Relaxed structures from a DFT study of an O vacancy near the interface of amorphous Al2O3 on SnO(001)

They can include metastable forms and reference structures, such as a clean host or a free molecule. Learned potentials proposed many of the starting structures, and made any amorphous part.

A periodic cell (Al50O122Sn48), relaxed in r2SCAN+rVV10:
220
Lattice="10.7281 0 0 0 10.7281 0 0 0 28.4067" pbc="T T T"
Sn 7.11 2.051 1.639
Sn 4.541 4.71 1.638
Sn 9.996 4.825 1.627
Sn 7.17 7.482 1.612
Sn 9.738 10.195 1.641
Sn 1.777 2.1 1.707
Sn 1.848 7.52 1.893
Sn 4.31 10.076 1.873
O 8.576 3.465 2.652
O 8.624 6.152 2.741
O 5.679 0.679 2.826
O 0.329 0.823 2.832
O 5.935 6.045 2.767
O 3.249 6.106 2.808
O 5.74 8.721 2.834
O 0.374 8.884 2.828
O 8.348 0.807 2.917
O 3.204 3.416 2.879
O 5.888 3.36 2.887
O 0.52 3.502 2.915
O 0.584 6.194 2.927
O 8.429 8.838 2.855
O 2.989 0.747 2.975
O 3.052 8.761 3.169
Sn 7.276 4.756 3.892
Sn 4.473 2.083 4.033
Sn 9.782 2.158 3.96
Sn 1.888 4.765 4.029
Sn 4.563 7.351 4.039
Sn 9.81 7.5 3.973
Sn 7.085 10.13 4
Sn 1.623 10.203 4.092
Sn 7.151 2.021 6.47
Sn 1.793 2.053 6.481
Sn 4.575 4.691 6.475
Sn 9.938 4.735 6.461
Sn 1.832 7.417 6.476
Sn 7.198 7.391 6.469
Sn 4.409 10.059 6.481
Sn 9.767 10.095 6.476
O 0.381 0.72 7.588
O 3.06 0.687 7.646
O 5.742 0.659 7.592
O 3.207 3.368 7.609
O 8.575 3.377 7.557
O 5.928 6.025 7.638
O 0.565 6.084 7.648
O 3.242 6.051 7.58
O 8.605 6.061 7.6
O 5.78 8.709 7.585
O 0.409 8.764 7.582
O 8.42 0.697 7.673
O 5.891 3.342 7.686
O 0.521 3.402 7.673
O 3.101 8.731 7.706
O 8.464 8.738 7.674
Sn 4.478 2.007 8.774
Sn 9.836 2.044 8.755
Sn 1.893 4.728 8.762
Sn 7.263 4.699 8.757
Sn 4.519 7.371 8.763
Sn 9.879 7.405 8.764
Sn 1.726 10.088 8.769
Sn 7.09 10.063 8.772
Sn 1.819 1.952 11.204
Sn 4.654 4.646 11.206
Sn 9.959 4.58 11.173
Sn 7.157 7.345 11.231
Sn 1.926 7.384 11.199
Sn 9.764 10.065 11.227
Sn 7.158 1.943 11.275
Sn 4.409 10.025 11.303
O 0.369 0.652 12.303
O 3.273 3.304 12.267
O 8.612 3.281 12.335
O 0.614 6.015 12.305
O 3.307 6.018 12.275
O 8.652 5.962 12.286
O 0.404 8.688 12.321
O 5.736 0.623 12.425
O 0.57 3.313 12.402
O 5.98 5.98 12.424
O 5.792 8.675 12.386
O 3.046 0.647 12.455
O 8.405 0.582 12.456
O 5.929 3.306 12.476
O 8.475 8.62 12.493
O 3.096 8.686 12.535
Sn 9.916 7.291 13.281
Sn 1.982 4.638 13.433
Sn 4.47 1.999 13.595
Sn 9.887 1.987 13.57
Sn 7.3 4.63 13.556
Sn 4.525 7.304 13.598
Sn 7.088 10.009 13.598
Sn 1.708 10.058 13.596
O 10.422 4.615 15.483
Al 10.321 6.585 15.805
O 1.408 6.285 16.115
Al 1.26 4.548 16.445
O 2.855 8.819 16.468
O 2.475 3.407 16.657
O 8.806 6.064 16.726
O 10.685 8.216 16.658
Al 9.416 4.4 16.92
Al 1.692 7.725 17.04
O 0.561 1.459 17.292
O 8.554 2.96 17.318
O 8.847 0.091 17.393
Al 2.2 1.961 17.526
Al 3.827 9.709 17.521
O 3.583 0.742 17.561
Al 9.789 9.331 17.693
O 5.824 3.946 17.831
Al 9.68 1.587 17.856
O 8.19 8.572 17.869
O 0.15 4.647 17.956
O 5.573 9.404 17.971
Al 8.221 6.877 18.164
Al 7.283 10.224 18.222
Al 7.083 2.909 18.413
O 4.105 7.027 18.452
O 6.674 1.22 18.726
O 6.654 6.588 18.829
O 1.473 7.184 18.777
Al 5.488 7.913 18.988
Al 5.895 5.002 19.185
O 10.718 9.423 19.199
O 2.97 9.688 19.194
Al 3.511 0.651 19.38
O 2.47 2.051 19.369
Al 0.43 5.737 19.377
O 9.364 6.323 19.359
O 9.348 1.817 19.52
Al 3.233 6.176 19.678
O 7.235 4.019 19.898
O 2.03 4.88 19.852
Al 1.762 8.6 19.906
O 7.512 10.013 19.975
O 4.626 5.25 20.427
Al 6.581 0.757 20.514
O 4.7 0.622 20.63
Al 2.224 3.273 20.617
O 5.656 8.321 20.738
O 2.941 7.473 20.893
Al 10.127 9.671 20.851
Al 9.991 2.124 21.039
O 0.209 6.265 21.138
Al 9.179 6.62 21.115
O 8.962 8.382 21.346
O 0.748 2.915 21.406
O 1.059 9.227 21.405
O 6.363 2.255 21.522
Al 7.214 9.003 21.512
O 3.679 3.133 21.678
Al 7.337 3.805 21.695
O 10.052 0.467 21.774
O 7.866 5.731 21.921
Al 4.367 7.859 21.874
Al 4.708 1.755 22.006
O 8.963 3.174 22.043
Al 4.338 4.8 22.24
O 6.882 10.639 22.174
Al 1.005 5.77 22.646
O 4.938 6.458 22.733
Al 1.855 9.026 22.946
O 2.652 5.082 23.001
O 3.663 9.072 22.98
O 6.028 4.299 23.077
O 6.939 8.154 23.09
Al 6.681 6.281 23.169
Al 10.147 3.825 23.27
Al 10.529 0.549 23.503
O 4.399 0.953 23.549
O 1.325 7.409 23.458
Al 7.403 0.538 23.688
O 1.26 10.376 23.897
O 10.629 2.21 24.04
O 7.289 2.189 24.233
O 8.999 10.639 24.151
Al 4.625 9.826 24.325
O 9.087 4.258 24.639
O 4.013 3.487 24.71
Al 5.856 3.238 24.776
Al 2.657 4.61 24.77
O 6.411 10.261 24.836
O 7.137 6.511 24.875
Al 6.932 8.333 24.907
Al 3.749 1.649 25.126
Al 1.449 7.184 25.188
O 5.114 8.259 25.219
O 2.931 6.227 25.542
O 1.131 4.116 25.555
O 3.604 10.449 25.637
O 2.114 1.645 25.722
Al 8.331 2.837 25.65
Al 0.501 2.357 25.768
O 10.698 6.513 25.794
Al 1.674 10.564 25.85
O 5.295 1.857 25.945
O 1.431 8.738 25.899
Al 9.128 10.469 25.946
Al 10.107 4.835 25.995
O 8.48 8.74 26.04
O 10.707 0.464 26.121
O 6.913 3.9 26.057
Al 7.053 5.61 26.404
Al 4.335 7.1 26.35
Al 6.316 0.552 26.451
O 8.014 1.031 26.47
O 9.834 3.112 26.662
Al 9.543 7.443 26.829
O 8.702 5.871 27.035
O 5.574 6.17 27.078
Al 3.886 9.862 27.416
O 3.429 8.122 27.483
O 5.555 10.288 27.603
Al 1.579 8.597 27.718
O 2.147 10.302 27.721
O 10.609 8.161 28.001

A periodic cell (Al50O122Sn48, charge +1, net moment 1 μB), relaxed in r2SCAN+rVV10:
220
Lattice="10.7281 0 0 0 10.7281 0 0 0 28.4067" pbc="T T T"
Sn 9.979 4.795 1.635
Sn 7.167 7.45 1.629
Sn 7.106 2.028 1.652
Sn 1.77 2.089 1.71
Sn 4.536 4.692 1.65
Sn 9.727 10.176 1.654
Sn 1.841 7.503 1.886
Sn 4.312 10.061 1.887
O 8.565 3.43 2.668
O 5.678 0.657 2.837
O 0.327 0.801 2.827
O 5.925 6.024 2.786
O 3.24 6.096 2.805
O 8.614 6.118 2.755
O 5.735 8.7 2.833
O 0.37 8.861 2.826
O 8.349 0.77 2.917
O 5.878 3.338 2.89
O 3.196 3.403 2.88
O 0.509 3.481 2.919
O 0.576 6.172 2.909
O 8.424 8.805 2.857
O 2.989 0.73 2.965
O 3.051 8.752 3.152
Sn 7.266 4.728 3.91
Sn 4.465 2.066 4.039
Sn 9.781 2.131 3.969
Sn 1.877 4.751 4.029
Sn 4.554 7.332 4.044
Sn 9.809 7.471 3.977
Sn 7.083 10.101 4.009
Sn 1.621 10.184 4.089
Sn 1.79 2.023 6.483
Sn 7.149 1.992 6.473
Sn 4.569 4.667 6.478
Sn 9.932 4.7 6.464
Sn 1.827 7.387 6.477
Sn 7.193 7.36 6.472
Sn 4.408 10.034 6.483
Sn 9.766 10.06 6.478
O 5.743 0.634 7.598
O 0.382 0.684 7.589
O 3.06 0.661 7.65
O 3.203 3.342 7.608
O 8.57 3.342 7.564
O 0.558 6.049 7.648
O 3.235 6.025 7.586
O 5.92 6 7.645
O 8.598 6.026 7.601
O 0.407 8.729 7.587
O 5.778 8.683 7.587
O 8.421 0.663 7.671
O 5.886 3.318 7.684
O 0.515 3.367 7.676
O 3.099 8.704 7.702
O 8.462 8.703 7.675
Sn 4.475 1.982 8.773
Sn 9.834 2.007 8.755
Sn 1.887 4.696 8.762
Sn 7.257 4.668 8.758
Sn 4.514 7.346 8.763
Sn 9.875 7.369 8.763
Sn 7.09 10.032 8.771
Sn 1.726 10.056 8.767
Sn 1.818 1.915 11.199
Sn 9.952 4.538 11.174
Sn 4.643 4.614 11.213
Sn 1.922 7.331 11.197
Sn 7.149 7.313 11.226
Sn 9.765 10.027 11.214
Sn 7.155 1.915 11.268
Sn 4.416 9.995 11.288
O 0.374 0.604 12.304
O 8.605 3.246 12.344
O 3.263 3.268 12.279
O 8.641 5.927 12.289
O 0.608 5.964 12.327
O 3.291 5.971 12.309
O 0.405 8.64 12.313
O 8.411 0.55 12.447
O 3.052 0.611 12.449
O 5.742 0.596 12.425
O 0.563 3.267 12.407
O 5.967 5.959 12.435
O 5.794 8.651 12.386
O 5.921 3.28 12.479
O 3.099 8.648 12.508
O 8.475 8.588 12.488
Sn 9.909 7.256 13.268
Sn 1.971 4.585 13.438
Sn 9.879 1.936 13.561
Sn 4.47 1.959 13.589
Sn 7.291 4.599 13.556
Sn 4.524 7.281 13.591
Sn 1.712 10.016 13.572
Sn 7.091 9.98 13.589
O 10.412 4.607 15.504
Al 10.301 6.572 15.789
O 1.395 6.283 16.124
Al 1.261 4.543 16.434
O 2.82 8.85 16.545
O 8.795 6.061 16.746
O 10.665 8.207 16.668
O 2.486 3.454 16.805
Al 9.407 4.4 16.933
Al 1.668 7.719 17.035
O 0.558 1.447 17.267
O 8.55 2.959 17.341
O 8.818 0.1 17.372
Al 2.164 1.98 17.596
Al 9.747 9.339 17.646
Al 3.81 9.741 17.572
O 3.545 0.768 17.663
Al 9.678 1.582 17.827
O 5.799 3.958 17.835
O 8.162 8.579 17.867
O 0.135 4.652 17.979
O 5.549 9.423 17.999
Al 8.204 6.885 18.168
Al 7.263 10.234 18.217
Al 7.059 2.916 18.392
O 4.049 7.09 18.558
O 6.683 1.229 18.733
O 6.629 6.603 18.83
O 1.437 7.205 18.81
Al 5.478 7.934 19.012
Al 5.91 5.003 19.192
O 10.664 9.461 19.185
O 2.95 9.677 19.273
Al 0.387 5.743 19.38
O 9.349 6.362 19.384
Al 3.447 0.659 19.463
O 9.447 1.751 19.512
O 2.346 2.021 19.485
Al 3.234 6.137 19.721
Al 1.567 8.729 19.769
O 7.258 4.026 19.879
O 1.989 4.888 19.939
O 7.49 10.008 19.975
O 4.641 5.223 20.436
Al 6.566 0.767 20.512
O 4.689 0.626 20.652
Al 2.179 3.279 20.72
O 5.608 8.325 20.761
Al 10.068 9.712 20.861
Al 9.996 2.115 21.042
Al 9.167 6.646 21.141
O 2.839 7.219 21.143
O 0.177 6.247 21.178
O 8.948 8.407 21.36
O 1.043 9.237 21.37
O 6.352 2.276 21.494
Al 7.187 9.02 21.522
O 0.69 3.004 21.567
O 3.671 3.126 21.708
Al 7.342 3.812 21.682
O 10.066 0.483 21.803
O 7.863 5.745 21.917
Al 4.378 7.835 21.938
Al 4.721 1.76 22.024
O 8.96 3.177 22
Al 1.577 6.263 22.239
O 6.887 10.665 22.171
Al 4.403 4.773 22.253
O 4.97 6.439 22.77
O 3.703 9.136 22.944
Al 1.908 9.182 22.907
O 2.699 5.108 22.961
O 6.056 4.288 23.062
O 6.931 8.177 23.089
Al 10.237 3.762 23.159
Al 6.716 6.303 23.186
O 1.421 7.561 23.429
Al 10.524 0.55 23.545
O 4.41 0.981 23.568
Al 7.417 0.543 23.694
O 1.313 10.476 23.878
O 10.613 2.211 24.04
O 7.313 2.207 24.187
O 9.002 10.62 24.154
Al 4.638 9.871 24.344
O 9.16 4.313 24.49
O 4.028 3.53 24.682
Al 2.673 4.662 24.733
Al 5.878 3.259 24.758
O 6.418 10.29 24.84
O 7.167 6.552 24.877
Al 6.936 8.368 24.916
Al 3.763 1.69 25.146
Al 1.458 7.253 25.151
O 5.113 8.287 25.196
O 1.122 4.167 25.423
O 2.929 6.277 25.496
Al 8.376 2.877 25.561
Al 0.516 2.405 25.746
O 10.685 6.578 25.672
O 3.62 10.499 25.656
O 2.13 1.706 25.753
O 5.322 1.909 25.938
Al 10.107 4.897 25.891
O 1.448 8.793 25.884
Al 1.703 10.614 25.893
O 6.975 3.94 25.984
O 8.477 8.77 26.044
Al 9.139 10.491 25.962
O 10.721 0.498 26.086
Al 4.338 7.128 26.334
O 8.038 1.076 26.436
Al 7.071 5.636 26.396
Al 6.34 0.604 26.463
O 9.847 3.184 26.583
Al 9.559 7.466 26.788
O 8.74 5.884 26.974
O 5.569 6.169 27.032
O 3.442 8.149 27.467
Al 3.908 9.893 27.462
O 5.581 10.318 27.59
Al 1.599 8.611 27.714
O 2.155 10.326 27.732
O 10.636 8.152 27.956

A periodic cell (Al50O122Sn48, charge +1, net moment 1 μB), relaxed in r2SCAN+rVV10:
220
Lattice="10.7281 0 0 0 10.7281 0 0 0 28.4067" pbc="T T T"
Sn 7.003 2.118 1.717
Sn 1.644 2.188 1.743
Sn 4.413 4.777 1.678
Sn 9.822 4.87 1.699
Sn 7.079 7.519 1.676
Sn 9.625 10.282 1.706
Sn 1.723 7.6 1.893
Sn 4.237 10.159 1.925
O 8.426 3.506 2.74
O 5.8 6.102 2.804
O 3.109 6.199 2.79
O 8.49 6.193 2.831
O 5.645 8.784 2.839
O 0.287 8.949 2.832
O 5.592 0.745 2.865
O 2.901 0.812 2.943
O 0.233 0.897 2.875
O 5.741 3.421 2.902
O 3.06 3.495 2.894
O 0.372 3.577 2.935
O 0.45 6.264 2.881
O 8.339 8.886 2.882
O 8.255 0.85 2.952
O 2.965 8.848 3.108
Sn 9.672 2.215 4.044
Sn 7.12 4.813 3.984
Sn 9.713 7.563 4.028
Sn 4.341 2.159 4.078
Sn 1.747 4.851 4.056
Sn 4.438 7.421 4.064
Sn 6.991 10.177 4.062
Sn 1.533 10.274 4.118
Sn 7.091 2.023 6.478
Sn 1.732 2.058 6.485
Sn 4.506 4.697 6.485
Sn 9.87 4.734 6.474
Sn 1.776 7.418 6.48
Sn 7.141 7.387 6.48
Sn 4.359 10.063 6.483
Sn 9.717 10.095 6.481
O 0.33 0.718 7.594
O 3.006 0.69 7.64
O 5.691 0.663 7.601
O 3.139 3.371 7.611
O 8.505 3.373 7.57
O 5.86 6.028 7.643
O 0.498 6.081 7.647
O 3.174 6.056 7.592
O 8.537 6.059 7.613
O 5.731 8.71 7.587
O 0.36 8.764 7.585
O 8.369 0.693 7.668
O 5.821 3.347 7.68
O 0.451 3.4 7.674
O 3.053 8.735 7.7
O 8.415 8.736 7.668
Sn 4.415 2.01 8.783
Sn 9.775 2.038 8.766
Sn 1.823 4.727 8.777
Sn 7.193 4.697 8.773
Sn 4.46 7.377 8.773
Sn 9.821 7.404 8.775
Sn 1.676 10.088 8.773
Sn 7.039 10.064 8.779
Sn 9.954 4.506 11.144
Sn 1.826 1.878 11.157
Sn 7.166 1.888 11.224
Sn 4.642 4.577 11.18
Sn 1.927 7.28 11.162
Sn 7.16 7.278 11.187
Sn 4.436 9.956 11.231
Sn 9.782 9.994 11.17
O 0.389 0.567 12.289
O 3.26 3.229 12.274
O 8.607 3.22 12.331
O 0.613 5.925 12.338
O 3.284 5.918 12.312
O 8.643 5.901 12.279
O 0.416 8.604 12.292
O 8.427 0.525 12.418
O 3.068 0.569 12.408
O 5.757 0.563 12.391
O 0.566 3.233 12.387
O 5.965 5.93 12.409
O 5.807 8.621 12.36
O 5.921 3.247 12.453
O 3.114 8.603 12.462
O 8.485 8.562 12.471
Sn 9.912 7.231 13.242
Sn 1.972 4.537 13.405
Sn 4.482 1.909 13.549
Sn 9.879 1.895 13.525
Sn 7.288 4.568 13.526
Sn 1.734 9.976 13.523
Sn 4.536 7.253 13.553
Sn 7.102 9.951 13.551
O 10.432 4.58 15.498
Al 10.324 6.538 15.757
O 1.421 6.252 16.116
Al 1.322 4.502 16.334
O 2.85 8.824 16.583
O 10.7 8.172 16.669
O 2.518 3.432 16.841
O 8.852 6.032 16.785
Al 9.46 4.371 16.936
Al 1.694 7.682 17.016
O 0.603 1.372 17.245
O 8.837 0.062 17.319
O 8.582 2.927 17.314
Al 2.195 1.937 17.571
Al 9.785 9.32 17.61
Al 3.872 9.726 17.556
O 3.598 0.753 17.665
Al 9.709 1.542 17.749
O 5.801 3.917 17.816
O 8.217 8.549 17.904
O 0.176 4.602 17.99
O 5.607 9.398 17.994
Al 8.293 6.855 18.209
Al 7.314 10.205 18.201
Al 7.076 2.878 18.332
O 4.138 7.038 18.538
O 6.719 1.195 18.721
O 6.706 6.56 18.842
O 1.494 7.181 18.829
Al 5.555 7.897 18.983
Al 5.946 4.971 19.157
O 10.7 9.462 19.16
O 3.017 9.657 19.275
O 9.49 1.665 19.444
Al 0.449 5.691 19.377
O 9.45 6.364 19.441
Al 3.499 0.637 19.454
O 2.355 1.966 19.499
Al 3.301 6.118 19.697
Al 1.593 8.754 19.699
O 7.303 3.98 19.825
O 2.062 4.872 19.917
O 7.574 9.998 19.972
O 4.691 5.17 20.43
Al 6.618 0.747 20.498
O 4.738 0.602 20.649
Al 2.224 3.268 20.674
O 5.679 8.305 20.735
Al 10.108 9.676 20.84
Al 10.015 2.045 20.959
O 2.942 7.19 21.139
Al 9.249 6.592 21.204
O 0.237 6.069 21.288
O 1.088 9.164 21.338
O 9.016 8.365 21.386
O 6.388 2.254 21.488
O 0.665 3.089 21.474
Al 7.253 8.999 21.498
Al 7.371 3.794 21.615
O 3.678 3.093 21.713
O 10.15 0.456 21.78
O 8.964 3.085 21.945
O 7.871 5.697 21.861
Al 4.47 7.831 21.932
Al 4.759 1.739 22.011
Al 4.416 4.737 22.239
Al 1.711 6.338 22.206
O 6.971 10.65 22.161
O 4.983 6.393 22.759
Al 10.346 3.642 22.922
O 3.775 9.134 22.926
Al 1.977 9.188 22.871
O 6.105 4.245 23.038
O 2.662 5.066 22.972
O 6.937 8.141 23.046
Al 6.735 6.263 23.134
O 1.512 7.57 23.435
Al 10.596 0.544 23.54
O 4.5 0.985 23.57
Al 7.489 0.526 23.687
O 1.398 10.493 23.822
O 0.04 2.237 23.902
O 9.975 4.995 23.865
O 9.075 10.632 24.166
O 7.454 2.184 24.257
Al 4.69 9.858 24.351
Al 5.969 3.255 24.708
O 4.135 3.532 24.682
Al 2.786 4.673 24.769
O 7.185 6.495 24.81
O 6.483 10.27 24.82
Al 6.981 8.321 24.874
Al 3.866 1.683 25.158
Al 1.629 7.309 25.169
O 5.171 8.277 25.183
O 1.265 4.163 25.47
O 3.073 6.295 25.471
Al 0.599 2.447 25.62
Al 10.256 4.993 25.613
O 2.208 1.726 25.689
O 3.715 10.531 25.674
O 0.202 6.626 25.826
O 5.454 1.885 25.933
Al 8.232 2.604 25.87
O 7.068 3.942 25.946
O 8.515 8.716 25.944
O 1.547 8.862 25.852
Al 1.792 10.659 25.889
O 0.05 0.565 25.999
Al 9.248 10.404 25.98
O 9.799 3.273 26.18
Al 7.147 5.645 26.365
Al 4.423 7.159 26.381
Al 6.349 0.476 26.468
O 8.075 0.935 26.559
Al 9.635 7.475 26.747
O 8.847 5.879 26.777
O 5.675 6.197 27.035
O 3.456 8.158 27.477
Al 3.932 9.895 27.57
O 5.633 10.201 27.601
Al 1.581 8.682 27.719
O 2.183 10.381 27.712
O 10.555 8.442 27.83

A periodic cell (Al50O122Sn48, charge +2), relaxed in r2SCAN+rVV10:
220
Lattice="10.7281 0 0 0 10.7281 0 0 0 28.4067" pbc="T T T"
Sn 1.727 2.148 1.745
Sn 7.082 2.109 1.7
Sn 4.488 4.752 1.667
Sn 9.929 4.849 1.685
Sn 7.12 7.511 1.654
Sn 9.68 10.249 1.689
Sn 1.775 7.563 1.901
Sn 4.26 10.128 1.921
O 8.527 3.493 2.722
O 5.647 0.732 2.817
O 5.869 6.088 2.799
O 3.179 6.161 2.792
O 8.559 6.181 2.78
O 5.676 8.769 2.841
O 0.316 8.915 2.839
O 8.308 0.841 2.942
O 0.291 0.859 2.858
O 5.844 3.403 2.898
O 0.471 3.538 2.942
O 3.159 3.462 2.897
O 0.518 6.227 2.918
O 8.37 8.871 2.874
O 2.955 0.784 2.988
O 2.994 8.809 3.14
Sn 7.212 4.801 3.949
Sn 9.749 2.188 4.019
Sn 9.755 7.535 4.008
Sn 7.034 10.165 4.031
Sn 4.431 2.13 4.061
Sn 1.837 4.814 4.052
Sn 4.497 7.39 4.055
Sn 1.575 10.236 4.118
Sn 7.116 2.043 6.497
Sn 1.757 2.072 6.507
Sn 4.533 4.719 6.501
Sn 9.895 4.747 6.489
Sn 1.786 7.437 6.498
Sn 7.152 7.413 6.495
Sn 4.368 10.087 6.505
Sn 9.725 10.106 6.503
O 0.348 0.729 7.598
O 5.709 0.687 7.608
O 3.17 3.392 7.622
O 8.539 3.388 7.585
O 3.195 6.077 7.597
O 8.557 6.075 7.609
O 5.735 8.737 7.6
O 0.365 8.774 7.603
O 3.025 0.712 7.667
O 8.386 0.709 7.686
O 0.483 3.411 7.69
O 5.853 3.372 7.695
O 0.518 6.092 7.66
O 5.882 6.053 7.659
O 3.058 8.755 7.713
O 8.421 8.75 7.693
Sn 4.443 2.033 8.793
Sn 9.802 2.05 8.776
Sn 1.852 4.745 8.781
Sn 7.221 4.719 8.778
Sn 4.474 7.397 8.782
Sn 9.835 7.412 8.784
Sn 1.688 10.103 8.787
Sn 7.05 10.082 8.793
Sn 1.792 1.949 11.212
Sn 9.921 4.563 11.188
Sn 4.622 4.661 11.22
Sn 1.889 7.379 11.211
Sn 9.734 10.049 11.246
Sn 7.132 1.948 11.29
Sn 7.123 7.354 11.25
Sn 4.388 10.042 11.308
O 0.352 0.629 12.317
O 3.241 3.315 12.279
O 0.577 5.994 12.324
O 3.264 6.02 12.31
O 8.612 5.95 12.302
O 5.717 0.64 12.445
O 0.539 3.295 12.418
O 8.583 3.27 12.37
O 0.374 8.668 12.354
O 5.764 8.696 12.402
O 8.384 0.573 12.471
O 3.025 0.658 12.47
O 5.898 3.326 12.483
O 5.939 6.002 12.451
O 8.445 8.607 12.532
O 3.068 8.696 12.523
Sn 9.882 7.269 13.291
Sn 1.951 4.625 13.431
Sn 4.445 2.009 13.604
Sn 9.859 1.964 13.579
Sn 7.262 4.634 13.57
Sn 4.495 7.321 13.602
Sn 7.057 10.017 13.615
Sn 1.689 10.058 13.592
O 10.399 4.561 15.524
Al 10.297 6.52 15.797
O 1.382 6.222 16.161
Al 1.259 4.48 16.417
O 2.836 8.748 16.538
O 2.465 3.346 16.685
O 10.674 8.166 16.683
O 8.823 6.016 16.802
Al 9.426 4.352 16.971
Al 1.661 7.658 17.05
O 8.806 0.066 17.35
O 0.572 1.36 17.384
O 8.556 2.91 17.351
Al 2.211 1.895 17.535
Al 3.847 9.657 17.518
O 3.609 0.681 17.555
Al 9.755 9.323 17.622
O 5.74 3.91 17.774
Al 9.669 1.529 17.875
O 8.193 8.542 17.908
O 0.162 4.583 18.014
O 5.581 9.372 18
Al 8.264 6.85 18.221
Al 7.277 10.194 18.215
Al 7.011 2.867 18.307
O 4.123 7.026 18.559
O 6.653 1.186 18.716
O 6.674 6.561 18.841
O 1.465 7.193 18.86
Al 5.533 7.898 19.023
Al 5.875 4.983 19.107
O 10.661 9.47 19.171
O 2.998 9.662 19.238
Al 3.602 0.628 19.366
O 2.576 2.033 19.366
Al 0.428 5.669 19.425
O 9.419 6.332 19.442
O 9.327 1.63 19.555
Al 3.276 6.128 19.729
Al 1.56 8.792 19.7
O 7.239 3.993 19.769
O 2.049 4.881 19.935
O 7.527 9.984 19.988
O 4.679 5.175 20.447
Al 6.639 0.765 20.511
Al 2.244 3.222 20.617
O 4.755 0.559 20.65
O 5.657 8.293 20.778
Al 10.056 9.682 20.849
Al 10.022 2.076 21.019
Al 9.207 6.575 21.196
O 2.922 7.179 21.177
O 0.76 2.855 21.32
O 0.192 6.076 21.312
O 1.058 9.189 21.344
O 8.977 8.349 21.386
O 6.338 2.27 21.492
Al 7.283 3.824 21.528
Al 7.228 9.005 21.531
O 3.678 3.099 21.724
O 10.048 0.43 21.829
O 8.841 3.072 21.926
O 7.812 5.69 21.859
Al 4.715 1.717 21.993
Al 4.445 7.804 21.967
Al 1.679 6.295 22.203
O 7 10.681 22.196
Al 4.378 4.731 22.259
O 4.988 6.373 22.792
Al 1.931 9.161 22.879
O 2.657 5.072 23.003
O 3.731 9.106 22.954
O 6.082 4.211 23.116
O 6.935 8.143 23.094
Al 6.738 6.262 23.185
O 1.439 7.542 23.434
Al 10.556 0.488 23.538
O 4.436 0.962 23.556
Al 9.226 3.242 23.594
Al 7.527 0.518 23.732
O 1.357 10.461 23.865
O 10.546 2.17 24.004
O 9.065 10.542 24.23
O 7.738 2.254 24.317
O 9.272 4.772 24.27
Al 4.638 9.866 24.345
Al 5.901 3.343 24.779
O 4.06 3.544 24.772
Al 2.668 4.654 24.776
O 6.454 10.282 24.825
O 7.113 6.506 24.888
Al 6.935 8.322 24.916
Al 3.814 1.688 25.13
Al 1.5 7.281 25.168
O 5.119 8.299 25.216
O 1.107 4.166 25.448
O 2.951 6.279 25.508
O 2.146 1.721 25.667
Al 0.519 2.418 25.672
O 3.681 10.544 25.691
O 5.488 1.859 25.816
Al 10.102 4.951 25.788
O 0.03 6.612 25.765
O 1.481 8.83 25.878
Al 1.735 10.641 25.897
O 8.444 8.713 26.045
Al 9.215 10.382 26.038
O 0.01 0.532 26.11
O 6.983 3.922 26.087
Al 8.162 2.601 26.168
O 9.767 3.201 26.437
Al 7.076 5.657 26.441
Al 4.336 7.143 26.368
Al 6.293 0.435 26.458
O 8.006 0.884 26.633
Al 9.557 7.46 26.815
O 8.753 5.878 26.961
O 5.568 6.177 27.06
O 3.413 8.154 27.489
Al 3.879 9.889 27.554
O 5.565 10.244 27.646
Al 1.56 8.655 27.728
O 2.142 10.364 27.727
O 10.557 8.336 27.907
